Calculated properties

[r2SCAN meta-GGA] Au13Pd3 (space group #12), (001)-oriented surface: surface energy γ = 1.13 J/m²